Computed values

DFT (r2SCAN) predicts that an O atom (bonded to 1 In, 1 Ga and 1 Zn; 3.57 Å from the defect) at an O vacancy (charge +2; the missing O was bonded to 1 In and 2 Zn; nearest metals Zn at 1.9 Å, Zn at 2.2 Å, Zn at 2.6 Å, In at 3.0 Å and In at 3.4 Å) in amorphous In-Ga-Zn oxide (In:Ga:Zn = 1:1:4) (remark: such values missed their lab check; a learned potential made the glass) has a ¹⁷O quadrupole coupling constant (C_Q) of 4.09 MHz and an EFG tensor asymmetry of 0.31.
hybrid DFT (HSE06) gives a N–vacancy defect pair (N$_{\mathrm{O}}$–V$_{\mathrm{Al}}$) in theta-Al$_2$O$_3$ (charge +1, spin 1/2, on the Al site with 4 O at a mean 1.77 Å and the O site with 3 Al at a mean 1.83 Å, about C1 symmetry, nucleus: N with 1 O at 1.20 Å, part of the defect and with the most spin) a ¹⁴N HFC principal value A$_{ii}$ (lowest in magnitude) of -23.5 MHz, a ¹⁴N A-tensor eigenvalue of intermediate magnitude of -29.5 MHz, a ¹⁴N hyperfine A-tensor eigenvalue with the largest absolute value of 107 MHz and a core spin-polarisation contribution to the ¹⁴N Fermi contact term of -45.5 MHz.
HSE06//r²SCAN+rVV10 predicts that the removal of one surface atom as SiCl2(g) on silicon (111) surface, initially bare with a (2×2) adatom and rest-atom structure, with 2.6 × 10¹⁴ Cl atoms/cm² adsorbed (1.53 nm² cell) (remark: not checked against measurements; a rebuilt layer, which a real surface needn't reach; an upper bound) has an E$_{removal}$ (easiest site found, any ligands from the surface) of 4.27 eV.
RPBE gives a 5-atom Pd cluster on Pt(111) (unreacted with the surface) (remark: the same calculation in r2SCAN+rVV10 missed its lab check) an energy of the non-flat (heaped or upright) geometry referenced to the flat-lying geometry of 0.66 eV.
DFT (r2SCAN) predicts that an O–Si defect pair (O$_{\mathrm{C}}$–Si$_{\mathrm{C}}$) in 4H-SiC (in its lowest form at each charge) (remark: not checked against measurements) has a minimum principal component of the elastic dipole tensor, charge state +2, Fermi level at the valence band maximum (positive for expansion) of 11.5 eV, a middle of the three eigenvalues of the elastic dipole P, charge state q = +2, Fermi level pinned at the VBM, P > 0 for expansion of 23.0 eV and a most positive principal value of the elastic dipole tensor for charge state +2, Fermi level pinned at the VBM (positive for an expansive defect) of 31.2 eV.
HISS gives V_O plus 2 N replacing 2 neighboring O, near the a-HfO$_2$/a-In$_3$GaZn$_2$O$_8$ heterointerface (0.5 Å into the amorphous In3GaZn2O8 from interface 1) (remark: one site in one model; shallow levels aren't counted; involves a charge at which two N have bonded as N2 or its anion; the defect moves or rebonds away from this site) a stable charge state q at E$_F$ = E$_V$ (amorphous In$_3$GaZn$_2$O$_8$) of 6 e.
r²SCAN+rVV10 gives a shorted FeCAP made of (111)-oriented Pca21 ZrO$_2$ and Ru(0001) electrodes (6 cation planes thick, hcp Ru strained to fit the film, abrupt single-domain model, polarization counted from cubic fluorite, with 1/2 O added for each outermost cation at its top interface, at the top electrode) (remark: this method missed its lab check; includes any change in the interface's bonding) a ΔΦ$_B$ for electrons (P away from electrode − P toward electrode) of -0.10 eV and a screening length λ$_{eff}$ of -0.013 Å.
LC-ωPBE-D3(BJ)/SMD//B3LYP-D4 gives OH⁻-induced cleavage of the Si-C bond of SiF$_3$-CH$_2$Cl in water (cluster model of an as-deposited or plasma-treated low-k film) (3 further explicit waters, etchant at 1 mol/L, associative path) (remark: this method missed its lab check) a free energy of the pre-reaction complex with respect to the isolated reactants at 25 °C of 34.5 kJ/mol, a free energy of intermediate 1 (adduct) at 25 °C with respect to the separated reactants of -64.8 kJ/mol, a ΔG‡(TS2) with respect to the separated reactants for Si–O bond formation at 25 °C of -32.0 kJ/mol, a ΔG(IM2) relative to isolated reactants (adduct, T = 25 °C) of -36.1 kJ/mol, a ΔG$_{TS3}$ (relative to separated reactants, Si-C breaking, H transfer, T = 25 °C) of 64.4 kJ/mol and a free energy of the product complex with respect to the isolated reactants at 25 °C of -165.9 kJ/mol.
HISS gives substitutional S on the O site near the interface of amorphous HfO$_2$ on monolayer WS$_2$ (0.7 Å into the amorphous HfO2 from interface 1, at a site bonded to 2 Hf) (remark: one site in one model; a metastable level in HSE06; the same calculation in HSE06 missed its lab check) an E$_t$ − E$_V$ (+1/0, ML WS$_2$) of 0.37 eV.
HSE06 ΔSCF on r²SCAN+rVV10 geometries predicts that a C atom (in C2H6Al; bonded to 3 H and Al; one of 2 alike) of the adsorbed product of the step O-H* + AlMe3 → O-AlMe2* + CH4 on wurtzite ZnO(10$\bar{1}$0) hydroxylated to 3.0 terminal and 3.0 bridging OH plus 3.0 adsorbed H$_2$O per nm² (coverage 0.75 per nm²) (remark: its lab check passed, but had no case like this; the product may have lower forms) has a BE(C 1s) relative to E$_{vac}$ of the surface prior to adsorption (single-line experimental calibration) of 287.94 eV.
r²SCAN ΔSCF gives a Si atom (bonded to 3 O at 1.64 to 1.70 Å and 1 N at 1.74 Å; bonded to the added N; 3.0 Å into the amorphous SiO2 from the electrode's outer plane) at N on O's site (1.5 Å outside the electrode's outer plane) in a stack of sandwich of non-crystalline SiO$_2$ between molybdenum (110) slabs enriched in oxygen by 1.8 atoms per nm² (remark: atoms' shifts narrowly missed their lab check; one small model of the interface; the stack has a lower, rebuilt form; the shift's zero is unsure by a few tenths of an eV; the frozen core made Si's shifts 12% too large in test molecules) a ΔBE(Si 2p) vs. the defect-free a-SiO$_2$ average at 3–5.5 Å from the metal of -1.12 eV.
PBEsol on r²SCAN+rVV10 geometries predicts that perovskite (BaTiO$_3$)_8 containing 1 Ti-site Zn and 2 Ba-site La (lowest arrangement found, stress-free, space group Cm, pseudocubic axes a ≤ b ≤ c) (remark: not checked against measurements) has a site-averaged aa component of the Ba Born effective charge tensor of 2.80 e, an average Z*$_{bb}$(Ba) of 2.86 e, a Born effective charge along c averaged over all Ba ions of 2.86 e, a site-averaged aa component of the La Born effective charge tensor of 4.45 e, an average Z*$_{bb}$(La) of 4.22 e and a Born effective charge along c averaged over all La ions of 4.22 e.
DFT (r2SCAN) gives tetragonal HfO$_2$:Y,V (P42/nmc, 9.38% Y and 9.38% V relative to all cations) (stress-free, one quasi-random Hf26Y3V3O64 cell) (remark: not checked against measurements) a shortest axis of the pseudocubic unit cell of 5.077 Å, an intermediate axis length of the pseudocubic unit cell of 5.102 Å and a longest edge of the pseudocubic cell of 5.205 Å.
PBE0-D3(BJ)/SMD//B3LYP-D4 predicts that Ge–Si bond scission in Ge(SiH$_3$)$_3$-SiH$_3$, a molecular model of SiGe, via acidic hydrolysis with H$_3$O⁺ in water (3 further explicit waters, etchant at 1 mol/L, an alternative to the lowest path found, direct path with no adduct) (remark: this method missed its lab check; ωB97M-V's barriers for Ge and SiGe are far above those from measured etch rates) has a Gibbs free energy barrier at 25 °C (largest rise from the reactants or any preceding minimum) of 209.4 kJ/mol.
ωB97X-D3(BJ) predicts that the transition state of the gas-phase oxidative addition TaHCp2 + NH3 → TaH2(NH2)Cp2 (singlet path) has an abs(ν$_{imag}$) of 1372 cm-1 and a sum of Hirshfeld charges on the atoms of the first reactant of 0.12 e.
r²SCAN+rVV10 gives the initially clean TiO$_2$-terminated tetragonal SrTiO$_3$(001) slab with 9.9 HCl per square nanometre adsorbed (1.21 nm² cell) (remark: a rebuilt layer, which a real surface needn't reach; from a provisional projection) an average Ti-O back-bond ICOHP before surface modification (bonds that stay intact, surface Ti that receives 1 added Cl) of -4.84 eV and a mean ICOHP per intact Ti–O back bond in the modified surface, surface Ti carrying 1 added Cl of -4.41 eV.